Calculated properties

trigonal Mg1 O6 Zn5 (P3m1), neutral Mg-on-Zn antisite defect (MgZn) (site 5 of 5), 36 atoms per supercell, pure elements as reference by DFT-PBEsol -> defect formation enthalpy ΔHf -2.5 eV
rhombohedral perovskite CsGeI₃, S substitutional on I (SI), 16.7% S doping by DFT-r2SCAN -> unit-cell parameter c 10.67 Å, average distance from the dopant site to its 2 nearest neighbors 2.333 Å, relative variation of the volume per atom -10.02 %
monoclinic Mo1 O6 W1 (Pm), isolated sheet, 1-layer by vdW-DF -> energy of cleavage 0.4 J/m^2
zincblende SiGe by DFT-r2SCAN -> unit-cell parameter a 5.545 Å
orthorhombic Ge3 Si1 Ti2 V2 (Fmm2) by DFT-PBE -> formation energy -0.3 eV/atom
In2Ga2PAs3 (R3m), neutral Ga-on-In antisite (next to 3 As and 1 P), 32-atom cell by PBEsol+D3(BJ) -> theoretical ε(lowest unoccupied) − ε(highest occupied) 0.000 eV
chalcopyrite CuInSe₂ by DFT-PBE -> unit-cell parameter a 5.875 Å, unit-cell parameter c 11.79 Å [experiment: a = 5.785, c = 11.57 Å (chalcopyrite, 298 K)]
orthorhombic Hf3 O8 Ti1 (Fmm2) by PBE0 -> theoretical maximum bandgap in the neighbourhood of the Fermi energy 5.860 eV, theoretical ε(lowest unoccupied) − ε(highest occupied) 5.860 eV